Calculated properties

DFT-r2SCAN gives the (101) BaZnAsF surface (P4/nmm) a surface energy σ of 0.58 J/m^2.

DFT-r2SCAN predicts that the (011) surface of Na2GdCl5 (Pnma) has a surface energy σ of 0.22 J/m^2.

DFT-r2SCAN gives the (001) PbHo2Te4 surface (P2/m) a surface energy σ of 0.18 J/m^2.

DFT-r2SCAN gives the (001) HfPdGe surface (Pnma) a surface energy σ of 1.92 J/m^2.

DFT-r2SCAN predicts that the (11-23) surface of Ca2Pd3Ge (R-3m) has a surface energy σ of 1.05 J/m^2.

DFT-r2SCAN gives the (010) ordered CdSn0.5Ge0.5N2 surface (Pmn21) a surface energy σ of 1.07 J/m^2.

DFT-r2SCAN gives the (101) surface of YIrSi (Pnma) a surface energy σ of 1.31 J/m^2.

DFT-r2SCAN predicts that the (-111) Nb48BeSi15 surface (P1) has a surface energy σ of 2.51 J/m^2.